{"compound": "protonolysis reaction WH3Cl3(g) + H2(g) → WH4Cl2(g) + HCl(g)", "method": "ωB97X-D3(BJ)", "ΔS_r(T = 298 K, P = 1 bar) [J/(mol K)]": 35.8, "ZPE contribution to the enthalpy of reaction [kJ/mol]": 6.4}
{"compound": "gaseous Al(MeCp)Me2", "system": "name: dimethyl(methylcyclopentadienyl)aluminium", "method": "binary-encounter-Bethe (BEB) theory on G0W0 levels//ωB97X-D3(BJ)", "remark": "this method missed its lab check", "peak electron-impact total ionization cross section (TICS) [Å²]": 24.9}
{"compound": "substrate-free ZrO2 film 6 cation layers thick, cut parallel to the (-111) plane of the monoclinic P21/c crystal", "system": "with 2 H2O taken up on each face, doped with 1 Ge for Zr per 44 Å² cell, dopants in the outermost cation layer", "method": "one-shot HSE06 on r2SCAN+rVV10 orbitals and geometries", "remark": "the same calculation in r2SCAN+rVV10 missed its lab check", "segregation energy of Ge from the film's middle, negative if favorable [eV per Ge]": -0.676}
{"compound": "hexagonal vanadium nitride (VN)", "space_group": "P-6m2, no. 187", "system": "vacancy-assisted Ni migration, occupying the N lattice site, associated with a missing N atom", "method": "DFT (r2SCAN)", "remark": "this method missed its lab check; a lower path may be missing", "diffusion activation energy at constant vacancy concentration [eV]": 2.47}
{"compound": "single Si vacancy in the near-interface region of Si2N2O on (001)-oriented Si", "system": "d = 9.0 Å into Si from interface 2, 4 bonded Si neighbours", "method": "hybrid DFT (HSE06)", "remark": "one site in one model; the defect moves or rebonds away from this site; this method missed its lab check; includes rebonding", "unrelaxed charge transition level (-1 → -2, initial-state geometry) with respect to the valence band top of Si [eV]": 1.22, "Franck-Condon shift in the final state of the -1 → -2 charge transition [eV]": 0.29, "unrelaxed charge transition level (-2 → -1, initial-state geometry) with respect to the valence band top of Si [eV]": 0.70, "Franck-Condon shift in the final state of the -2 → -1 charge transition [eV]": 0.23, "offset ΔQ of the potential energy minima in the configuration coordinate diagram, -1/-2 [amu^½ Å]": 2.4}
{"compound": "a-InZnO (In:Zn = 1:5)", "system": "O atom (bonded to 4 Zn; 3.79 Å from the defect) at interstitial H (charge -1; as a hydroxyl; nearest metals Zn at 2.4 Å, Zn at 2.5 Å, Zn at 2.7 Å, Zn at 2.8 Å and In at 2.8 Å)", "method": "HSE06 on r2SCAN geometries", "remark": "such values missed their lab check; a learned potential made the glass; it may ionize in a larger cell; metals trap two of the electrons, and in HSE06 such forms are almost never as stable as charge +1; includes a lasting rearrangement of the glass", "C_Q(¹⁷O) [MHz]": 1.39}
{"compound": "a-InGaO (In:Ga = 1:1)", "system": "O atom (bonded to 3 In; to 3 In and 1 Ga without the defect; 2.26 Å from the defect) at an O vacancy with one H 3.2 Å away (charge -1; as H on metal; the missing O was bonded to 3 In and 1 Ga; the metals nearest to the vacant site are Ga at 1.7 Å, In at 1.8 Å, In at 2.5 Å, Ga at 3.6 Å and Ga at 3.7 Å)", "method": "DFT (r2SCAN)", "remark": "such values missed their lab check; a learned potential made the glass; metals trap two of the electrons, and in HSE06 such forms are almost never as stable as charge +1", "C_Q(¹⁷O) [MHz]": 3.96, "η_Q": 0.15}
{"compound": "zinc-blende boron phosphide", "system": "Te_P center", "method": "DFT (r2SCAN)", "Bader charge on Te for defect charge state q = +1 [e]": 0.00}
{"compound": "single Zr adatom at an A step (with a square microfacet) of Ti(0001)", "method": "transition-state theory on PBEsol", "remark": "the same calculation in r2SCAN+rVV10 missed its lab check on barriers; the program warned about an electronic state", "ledge-diffusion hop rate per path along the step bottom at 25 °C [s⁻¹]": 3.1e+06, "ledge-diffusion hop rate per path along the step bottom at 100 °C [s⁻¹]": 4.6e+07, "ledge-diffusion hop rate per path along the step bottom at 250 °C [s⁻¹]": 1e+09, "ledge-diffusion hop rate per path along the step bottom at 400 °C [s⁻¹]": 5.8e+09}
{"compound": "α-cristobalite SiO2(101) with 4.9 single silanols per nm²", "system": "gain peak (mostly the Si-O stretch of O bonded to Al and Si) in the infrared difference spectrum (after less before, reacting groups only, field normal to the surface, 20 cm-1 line width) of the step O-SiMe3* + Al2Me6 → O-Al2Me5* + SiMe4 (earlier: SiMe3(NMe2) binds at O-H and loses NMe2 as HNMe2), 1.6 nm² cell", "method": "r2SCAN+rVV10", "remark": "not checked against measurements; the product may have lower forms", "IR intensity increase ΔI per cell, as one line of the same peak height [km/mol]": 260}
{"compound": "amorphous In-Ga-Zn oxide (In:Ga:Zn = 10:1:1)", "system": "O atom (bonded to 3 In; 2.62 Å from the defect) at interstitial H (charge -1; as H on metal; nearest metals In at 1.7 Å, In at 2.0 Å, In at 3.1 Å, In at 3.5 Å and Ga at 3.7 Å)", "method": "LAK on r2SCAN geometries", "remark": "such values missed their lab check; a learned potential made the glass; usually not the lowest form at this charge", "C_Q(¹⁷O) [MHz]": 3.04}
{"compound": "a free-standing (101) film of 6 cation layers cut from tetragonal (P42/nmc) ZrO2", "system": "indexed on a 3.6 × 3.6 × 5.2 Å cell, with 2 H2O taken up on each face, doped with 2 Gd for Zr and 1 O vacancy per 45 Å² cell, dopants in the second cation layer", "method": "one-shot HSE06 on r2SCAN+rVV10 orbitals and geometries", "remark": "not checked against measurements; includes a lasting rearrangement of the host", "doping reaction energy (reactant: bixbyite Gd2O3, by-product: monoclinic ZrO2) [eV per Gd]": -0.379}
{"compound": "initial complex formed between Al(CH3)2Cl and CH3SH in the gas phase before protolytic cleavage to Al(CH3S)(CH3)2 and HCl", "system": "2S+1 = 1", "method": "PW6B95-D3(BJ)//ωB97X-D3(BJ)", "remark": "not checked against measurements", "ΔH(298 K) relative to separated reactants [kJ/mol]": -70.2}
{"compound": "gaseous Cr(hmds)2(tmeda)", "system": "from the C2/c crystal, 4 f.u. per primitive cell", "method": "rev-vdW-DF2", "μ [D]": 8.27, "average Cr–N bond length [Å]": 2.164}
{"compound": "H3PO4-mediated Al–N bond scission in the AlN model cluster AlCl2(H2O)-NH2 in water", "system": "1 M etchant, 3 more waters treated explicitly, bond from the metal to the incoming group forms first", "method": "ωB97M-V/C-PCM//B3LYP-D4", "remark": "this method missed its lab check; includes the metal's uptake of water; the metal may hold too few waters", "ΔG_RC relative to isolated reactants (T = 25 °C) [kJ/mol]": -33.8, "activation free energy from the separated reactants to the first transition state (Al–O bond formation) at 25 °C [kJ/mol]": 16.0, "ΔG for forming the first intermediate, with the bond unbroken and a new non-water ligand on the metal, from the separate reactants at 25 °C [kJ/mol]": -3.8, "Gibbs free energy of TS2 (3 H transfers) relative to the separated reactants at 25 °C [kJ/mol]": 2.5, "Gibbs free energy of the second intermediate (bond intact, new non-water ligand on the metal) relative to the separated reactants at 25 °C [kJ/mol]": -60.9, "TS3 free energy vs. free reactants (H transfer with Al-N bond rupture, 25 °C) [kJ/mol]": 4.4}
{"compound": "SiH3Cl adsorbed on (112)-oriented, Si-terminated tetragonal MoSi2 after prior adsorption of 5.6 I atoms/nm²", "system": "surface cell area 1.24 nm²", "method": "optB88-vdW//rev-vdW-DF2", "remark": "the same calculation in rev-vdW-DF2 missed its lab check on clean surfaces; the surface itself rearranges", "ΔE_ads (negative for stable adsorption) [eV]": -0.29, "adsorption energy difference from the bare surface (positive if weaker) [eV]": 0.11}
{"compound": "alpha-alumina", "system": "Ge_Al–v_O pair, total magnetic moment 0 μB for q = +1 and 1 μB for q = 0", "method": "HISS + one-dimensional multiphonon theory with HSE06 coupling", "remark": "other routes probably dominate; depends on where the coupling is taken; such values missed their lab check badly, and real capture can be far faster", "direct multiphonon electron capture cross-section at 300 K, charge state +1 [cm²]": 3.6e-17}
{"compound": "the third transition state in the aqueous cleavage of the Ti-N bond of TiF3-NHTi(OH)3 (a cluster model of the oxidised surface of a nitride of Ti) by H2O2 (keeping its O-O bond)", "system": "3 further explicit waters, etchant at 1 mol/L, a path on which the metal first binds the new group; at this point: H transfer", "method": "ωB97M-V/SMD//B3LYP-D4", "Wiberg bond order between the central Ti and the leaving N": 0.45, "IAO-derived charge of the titanium center [e]": 1.59, "net atomic charge of the leaving N from IAO population analysis [e]": -0.95}
{"compound": "O vacancy in the interfacial region of orthorhombic Hf0.5Zr0.5O2(100) on amorphous Al2O3", "system": "0.1 Å into the orthorhombic Hf0.5Zr0.5O2 from interface 2, total charge +1, reaction: H in the O vacancy → the vacancy + H on a nearby anion", "method": "HSE06 + transition-state theory with a kT/h prefactor", "remark": "one path at one site in one model; the reactants have a lower arrangement; not checked against measurements", "log10 of the ZPE-corrected forward rate constant in s⁻¹ at 125 °C": -25.2, "log10 of the ZPE-corrected forward rate constant in s⁻¹ at 400 °C": -9.4}
{"compound": "Ruddlesden-Popper Sr5Ti4O13 with 4 Sr replaced by Ca per 2 formula units", "system": "lowest-energy configuration located, stress-free cell, space-group symmetry C2221, ideal RP axes chosen with a ≤ b", "method": "r2SCAN+rVV10", "remark": "not checked against measurements", "unit-cell dimension a [Å]": 3.889, "unit-cell dimension b [Å]": 3.889, "lattice parameter c [Å]": 34.845, "volume per formula unit [Å³]": 263.54, "average M–X–M angle between connected octahedra [deg]": 171.6, "greatest deviation of any interaxial angle from 90° [deg]": 0.2}
{"compound": "ZnS with 4.17% cation-site Mg doping in the layered-hexagonal (h-BN-type) phase, layers held planar", "system": "stress-free, Zn46Mg2S48 SQS supercell, one configuration", "method": "r2SCAN+rVV10", "remark": "not checked against measurements", "a-axis length [Å]": 3.953, "lattice constant c [Å]": 5.787}
{"compound": "HZO (HfZrO4)", "space_group": "Pc, no. 7", "system": "Ta_Hf center, total magnetic moment 2 μB for q = -1 and 1 μB for q = -2", "method": "DFT (r2SCAN)", "remark": "one charge is never the lowest (negative U); the host also self-traps holes; such energies were too low in their lab check", "E_em for hole capture at q = -2 (vertical, if radiative) [eV]": 2.91}
{"compound": "a-InGaZnO (In:Ga:Zn = 2:3:1)", "system": "O atom (bonded to 2 In and 2 Ga at 1.84 to 2.29 Å), pristine structure from quench run 6", "method": "DFT (r2SCAN)", "remark": "such values missed their lab check; a learned potential made the glass", "C_Q(¹⁷O) [MHz]": 3.87, "η_Q": 0.86}
{"compound": "dissociation of adsorbed COH into adsorbed CO and H on Ir(100)", "method": "RPBE//rev-vdW-DF2", "remark": "not checked against measurements", "reaction energy at infinite separation of the adsorbed species [eV]": -1.01}
{"compound": "gaseous C2F", "system": "name: fluoroethynyl radical", "method": "binary-encounter-Bethe (BEB) theory on G0W0 levels//ωB97X-D3(BJ)", "remark": "this method missed its lab check", "peak electron-impact total ionization cross section (TICS) [Å²]": 4.64}
{"compound": "B at the Σ13 (510)[001] symmetric tilt grain boundary in bcc W", "system": "area per solute atom of 0.77 nm²", "method": "DFT (r2SCAN)", "remark": "only its sign was checked against measurements", "Rice-Wang change in work of separation per solute atom, solute at its most stable site on either fracture surface (negative if embrittling) [eV]": 0.71, "W_sep(segregated) − W_sep(clean), solute at the lowest-energy site on either fracture surface [J/m2]": 0.15}
{"compound": "clean AlN(0001)-2×2 with Al adatoms", "system": "neutral P atom on N's site, 1.00 nm² cell", "method": "RPBE//r2SCAN+rVV10", "remark": "r2SCAN+rVV10 missed its lab check", "segregation energy from the sixth atomic layer to the second atomic layer (negative if favourable) [eV]": -2.07}
{"compound": "clean (010) surface of β-Ga2O3", "system": "surface Ga atom (bonded to 3 O, and to As of the adsorbate; level with the adsorbate-free surface's top heavy atom; one of 2 alike) beside reacted AsH3 (split into AsH2 (on Ga) and H (on O)), surface concentration Γ = 0.73 nm⁻²", "method": "r2SCAN+rVV10", "remark": "the surface is metastable, as it has a lower form; other products may be lower", "Ga-O bond length (min) [Å]": 1.77, "longest Ga–O bond length [Å]": 1.90, "gallium–arsenic bond distance to the adsorbate [Å]": 2.43}
{"compound": "Mo3Si", "space_group": "Pm-3n", "system": "Mn migration by the interstitial mechanism", "method": "PBEsol on r2SCAN geometries", "μ(Mn) at the transition state [Bohr magnetons]": 0}
{"compound": "indium gallium zinc oxide", "space_group": "P2/m", "system": "technetium at the gallium position, Ga and Zn ordered in rows, charge +1, spin 3/2, about Cs symmetry, nucleus: In with 6 O at 2.15 to 2.32 Å, 3.72 Å from the atom with the most spin", "method": "hybrid DFT (HSE06)", "remark": "the isotropic part lacks core polarization", "A(¹¹⁵In) principal value (smallest in magnitude) [MHz]": 10.4, "A(¹¹⁵In) principal value (second largest in magnitude) [MHz]": 10.5, "¹¹⁵In HFC tensor principal value of greatest magnitude [MHz]": 14.0}
{"compound": "amorphous In-Ga oxide (In:Ga = 1:5)", "system": "O atom (bonded to 3 Ga; 3.89 Å from the defect) at interstitial H (charge -1; as H on metal; nearest metals Ga at 1.6 Å, Ga at 2.9 Å, In at 3.4 Å, In at 3.4 Å and Ga at 3.5 Å)", "method": "HSE06 on r2SCAN geometries", "remark": "such values missed their lab check; a learned potential made the glass; usually not the lowest form at this charge", "C_Q(¹⁷O) [MHz]": 5.48}
{"compound": "β-Si3N4(0001) with a mixed termination of 6.0 NH2 nm⁻² and 6.0 NH nm⁻²", "system": "etch step (*N)2(*NH)Si(SH) + HF(g) + H2O(g) → (*N)2SiF(SH) + *NH2 + H2O(g) (HF breaking the Si-N back bond (to *NH), with H2O as the proton's relay), 1.50 nm² surface cell", "method": "HSE06-D3(BJ)//r2SCAN+rVV10", "remark": "r2SCAN+rVV10 missed its lab check on barriers; a higher saddle may lie on the way; the path runs on past a lower adduct", "barrier height relative to the separated reactants [eV]": 0.99, "reverse activation energy from an intermediate [eV]": 1.22}